First-principles data

According to PBEsol+DMFT, rhombohedral Fe₃NiSi₄ (space group R3) (under 7.5 GPa) has a largest lasting moment of a d shell in the paramagnet of 0.386 μB, a largest instantaneous moment of a d shell of 1.623 μB and a mass enhancement of the quasiparticles of 1.494. According to PBEsol+DMFT, tetragonal Ti₂V₂SiGe (space group I4mm) has a largest lasting moment of a d shell in the paramagnet of 0.202 μB, a largest instantaneous moment of a d shell of 1.844 μB and a mass enhancement of the quasiparticles of 1.229. At the PBEsol+DMFT level, orthorhombic MnZn₆ (space group Cmmm) shows a largest lasting moment of a d shell in the paramagnet of 2.347 μB and a largest instantaneous moment of a d shell of 2.772 μB. At the PBEsol+DMFT level, tetragonal HfFe₂B₂ (space group I4/mmm) (+0.75% biaxial strain parallel to (001)) shows a largest lasting moment of a d shell in the paramagnet of 0.750 μB, a largest instantaneous moment of a d shell of 1.878 μB and a mass enhancement of the quasiparticles of 1.891. At the PBEsol+DMFT level, tetragonal La₂FeGaC (space group P4/mmm) (lattice fixed to that of Sc₂FeGaC) shows a largest lasting moment of a d shell in the paramagnet of 0.436 μB, a largest instantaneous moment of a d shell of 1.795 μB and a mass enhancement of the quasiparticles of 1.349. At the PBEsol+DMFT level, monoclinic Y₅Mo₂O₁₂ (space group C2/m) (+1.5% strain applied along the [100] axis) shows a largest lasting moment of a d shell in the paramagnet of 0.336 μB and a largest instantaneous moment of a d shell of 1.571 μB. At the PBEsol+DMFT level, tetragonal SrMoPO₂ (space group P4/mmm) (under 4 GPa) shows a largest lasting moment of a d shell in the paramagnet of 0.176 μB, a largest instantaneous moment of a d shell of 1.714 μB and a mass enhancement of the quasiparticles of 1.143. At the PBEsol+DMFT level, tetragonal Nb₄Cr₂IrRh (space group P4/mmm) shows a largest lasting moment of a d shell in the paramagnet of 0.093 μB, a largest instantaneous moment of a d shell of 1.806 μB and a mass enhancement of the quasiparticles of 1.117. At the PBEsol+DMFT level, orthorhombic LaNiSnSi (space group Cmcm) ([100]–[010] shear strain: +5.4%) shows a largest lasting moment of a d shell in the paramagnet of 0.043 μB, a largest instantaneous moment of a d shell of 0.986 μB and a mass enhancement of the quasiparticles of 1.096. At the PBEsol+DMFT level, tetragonal Ni₅In₂Sn (space group I4/mmm) shows a largest lasting moment of a d shell in the paramagnet of 0.297 μB, a largest instantaneous moment of a d shell of 1.031 μB and a mass enhancement of the quasiparticles of 1.566. According to PBEsol+DMFT, V3W5 (space group Im-3m) (-2.4% uniaxial strain along [111]) has a largest lasting moment of a d shell in the paramagnet of 0.074 μB, a largest instantaneous moment of a d shell of 1.779 μB and a mass enhancement of the quasiparticles of 1.088. At the PBEsol+DMFT level, cubic LiVIrAl (space group F4̄3m) shows a largest lasting moment of a d shell in the paramagnet of 0.102 μB, a largest instantaneous moment of a d shell of 1.888 μB and a mass enhancement of the quasiparticles of 1.200.